Simulation summary

At the r2SCAN on r2SCAN+rVV10 geometries level, a surface Ru atom (bonded to 9 Ru, and to N and Al of the adsorbate; 0.1 Å above the adsorbate-free surface's top heavy atom; one of 3 alike) beside intact adsorbed Al(NMe2)3 on pristine Ru(0001) (coverage 0.99 per nm²) shows an atoms-in-molecules (AIM) charge on Ru in the ground state of -0.10 e and a final-state partial charge on Ru from Bader analysis, including the charge of the core hole of -0.33 e.
According to r2SCAN on r2SCAN+rVV10 geometries, a surface Ru atom (bonded to 6 Al and 4 Ru, and to S of the adsorbate; 0.1 Å above the adsorbate-free surface's top heavy atom) beside reacted MeSH (split into CH3S (on Ru) and H (on Ru)) on clean (110)-oriented RuAl surface (coverage 1.00 per nm²) (remark: other products may be lower) has an atoms-in-molecules (AIM) charge on Ru in the ground state of -1.48 e and a final-state partial charge on Ru from Bader analysis, including the charge of the core hole of -1.38 e.
According to r²SCAN, migration of the Ru interstitial in NZr (Fm-3m) has a ruthenium Bader net charge in the minimum-energy state of -0.14 e, a μ(Ru) in the lowest-energy state of 0.0 μB, a defect relaxation volume in the ground state of 23.1 Å³, a shortest Ru-N distance in the lowest-energy state of 2.05 Å and a shortest Ru-Zr distance in the lowest-energy state of 2.18 Å.
According to r²SCAN, interstitially incorporated Ru in amorphous Zn₂SiO₄ (charge 0, mean over cells) (remark: a learned potential made the glass; charge or spin leaves the guest in some cells; an electronic state is unsure) has a Bader charge of Ru at the migration saddle point of 0.62 e, a M_tot at the migration TS of 0 μB, a Ru nearest-neighbor distance at the top of the migration barrier of 2.05 Å and a saddle-point strain energy of the amorphous network during migration of 3.42 eV.
According to r2SCAN on r2SCAN+rVV10 geometries, a Ru atom (in C8H10O2Ru; bonded to 6 C, and to O of the surface) of the adsorbed product of the step Ru(dmbd)(CO)3 → Ru(dmbd)(CO)2* + CO (dmbd = 2,3-dimethylbutadiene) on hydroxylated α-Al₂O₃(0001) surface with 15.3 bridging OH groups per nm² (coverage 0.73 per nm²) (remark: the product may have lower forms) has an atoms-in-molecules (AIM) charge on Ru in the ground state of 0.79 e, a final-state partial charge on Ru from Bader analysis, including the charge of the core hole of 0.46 e and a number of electrons gained by the adsorbate on core-hole formation from Bader analysis, which overestimates the charge transfer of 0.14.
According to r²SCAN, Ru diffusing by the vacancy mechanism in IrO₂ (P4₂/mnm) (on Ir's site, paired with a vacancy of Ir) has a ruthenium Bader net charge in the minimum-energy state of 2.00 e, a μ(Ru) in the lowest-energy state of 1.03 μB, a defect relaxation volume in the ground state of -3.1 Å³ and a shortest Ru-O distance in the lowest-energy state of 1.86 Å.